{"compound": "O8P2Rb3Sr", "space_group": "#12", "method": "r2SCAN", "me* at 5° from [101] [m_e]": 0.87, "me* at 12° from [10−1] [m_e]": 8.4, "electron effective mass me* along the b direction [m_e]": 10}